Computed values

* isolated slab with 4 metal-atom layers built from bulk ferroelectric Pca21 ZrO2 in the (101) orientation, polar axis along c, 1×2 supercell, 1 O²⁻ transferred from the negative to the positive surface per 74 Å²: LDA on r2SCAN+rVV10 geometries (remark: not checked against measurements; the bare film is only metastable; it may have no barrier to the lower form; only metastable) reaction energy per pair of charges placed on the surfaces, relative to the clean slab (negative if favourable) 0.136 eV
* α-quartz SiO2(0001) with 9.7 geminal silanols per nm², after 6.3 exchanges per nm² of OH for F, one impact of a neutral 25 eV Ar atom, incident along the normal, on a line that passes 0.42 Å from F at the top and 1.70 Å from H 0.1 Å below the top, slab at 0 K: PBEsol on r2SCAN geometries (remark: not checked against measurements; one trajectory, not a mean) net impact-induced energy change after slab relaxation, counting departed species at rest and taking the unimpacted slab plus free projectile as zero 3.64 eV
* theta-Al2O3 (C2/m), Hf on Al's site next to Hf on Al's site, in its lowest form at each charge: DFT (r2SCAN) (remark: the pair may not be bound; its two charges lie on unlike sites or axes; not checked against measurements) (+2/+1) defect level above the top of the valence band 3.85 eV, pressure dependence of the (+2/+1) level above EV, d(ET − EV)/dP 3 meV/GPa, rate of change with pressure of EC − ET for the (+2/+1) level 41 meV/GPa
* gaseous AsMe2(NCO), name: (isocyanato)dimethylarsine: binary-encounter-Bethe (BEB) theory on G0W0 levels//ωB97X-D3(BJ) (remark: not checked against measurements) total electron ionization cross section at 10 eV 0.107 Å², total electron ionization cross section at 12 eV 0.589 Å², total electron ionization cross section at 15 eV 1.85 Å², total electron ionization cross section at 20 eV 5.07 Å², total electron ionization cross section at 30 eV 9.85 Å², total electron ionization cross section at 50 eV 13.8 Å²
* monoclinic hafnium dioxide (P21/c, no. 14), Nb_Hf–Sr_Hf center, charge 0, spin 1/2, about C1 symmetry, nucleus: Sr with 7 O at 2.33 to 2.47 Å, part of the defect, 2.37 Å from the atom with the most spin: PBEsol on HSE06 geometries (remark: this charge is never the stable one) Voronoi spin population of the atom 0.018 electrons
* amorphous phase of In-Ga-Zn-O with 3:2:1 cation stoichiometry, In atom (bonded to 5 O at 2.03 to 2.26 Å), sample 4, generated by quenching, no defect introduced: LAK on r2SCAN geometries (remark: such values missed their lab check, which had only other elements; a learned potential made the glass) ¹¹⁵In C_Q 208 MHz
* Rh(cod)Cp adsorbed on Rh(211) precovered with 1.1 (Cp) per nm², 1.78 nm² cell, cod: 1,5-cyclooctadiene: r2SCAN+rVV10//rev-vdW-DF2 (remark: the same calculation in rev-vdW-DF2 missed its lab check on clean surfaces; the slab's lower magnetic state isn't used) formation energy (against Rh(cod)Cp(g)) -3.36 eV, change in adsorbate binding energy from the clean surface (positive = weakened, negative = strengthened) 0.40 eV
* cubic boron nitride, Vac_B–H_i center, charge +1, spin 3/2, about C3v symmetry, nucleus: B with 4 N at 1.53 to 1.57 Å, 1.53 Å from the atom with the most spin, mean of 3 alike: hybrid DFT (HSE06) (remark: a state with opposed spins is lower; not HSE06's ground state; in a test radical the isotropic part was over 25% off the all-electron value) A(¹¹B) principal value (smallest in magnitude) -5.30 MHz, intermediate-magnitude principal value of the ¹¹B hyperfine tensor -8.09 MHz, largest-magnitude principal value of the ¹¹B hyperfine tensor -9.01 MHz, core-polarization contribution to the ¹¹B isotropic hyperfine coupling constant 0.51 MHz